DFT results

a (100)-oriented TaCo₃ surface (I4/mmm) (d_slab = 3.6 Å) was studied in r²SCAN, where its calculated band gap equals 0.0 eV.

Within r²SCAN, a neutral cobalt vacancy (VCo) in NbIrCo₄ (F4̄3m) (24-atom simulation cell) is found to have a DOS within ~0.4 eV of EF of 0.922 states/eV per atom, a spin polarization P close to the Fermi level of -50.94 %, a net spin magnetic moment per cell of 27 Bohr magnetons and a maximum site-projected spin moment of 1.921 Bohr magnetons.

Sn substituting for In in Mg2RuIn (P63/mmc) (1 in 8) was studied in LDA, where its DOS within ~0.4 eV of EF equals 0.554 states/eV per atom.

An indium-for-aluminum substitution (InAl) (site 1 of 2) in Co₂NiCuAl₄ (Amm2) (substituted fraction x = 1/16) was studied in HSE06, where its ΔE_sub equals 1.7 eV.